DFT results

Formula	Symmetry	Case	Method	Cleavage energy [J/m²]
bismuth telluride	R-3m	two-dimensional structure, 2 layers	SevenNet-0+D3(BJ) (machine-learned potential)	0.42
SnNbS4	C2/m	two-dimensional structure, 2 layers	PBE+D3(BJ)	0.44
Ga2SeS	P6_3mc	two-dimensional structure, 4 layers	PBE+D3(BJ)	0.30
Sb2Te3	Pnma	sheet, 1 layer	MACE-MPA-0+D3(BJ) (machine-learned potential)	0.51
Sn2ZnO3	P21/m	sheet, 2 layers	PBE+D3(BJ)	0.37
BiSbSe2Te	R3m	two-dimensional structure, 1 layer	PBE+D3(BJ)	0.43
3R-niobium diselenide	-	two-dimensional structure, 1 layer	PBE+D3(BJ)	0.59
alpha-tin monoxide	P4/nmm	two-dimensional structure, 3 layers	PBE+D3	0.40